- 6-fold site of α-AlF₃(011̄2), reaction AlCl2* + F* → Al vacancy + AlFCl2(g) at a top Al atom (originally bonded to 6 F), 1.92 nm² cell: r2SCAN+rVV10 (remark: not checked against measurements; a state may be metastable) desorption energy (E_des) of the etch product 4.96 eV
- gaseous TaHCl3, name: trichlorohydridotantalum: binary-encounter-Bethe (BEB) theory on G0W0 levels//ωB97X-D3(BJ) (remark: not checked against measurements) Maxwell-averaged electron ionisation rate coefficient ⟨σv⟩ at T_e = 2 eV 4.5e-16 m³/s, Maxwell-averaged electron ionisation rate coefficient ⟨σv⟩ at T_e = 3 eV 3.4e-15 m³/s, Maxwell-averaged electron ionisation rate coefficient ⟨σv⟩ at T_e = 5 eV 2.2e-14 m³/s, Maxwell-averaged electron ionisation rate coefficient ⟨σv⟩ at T_e = 10 eV 1.1e-13 m³/s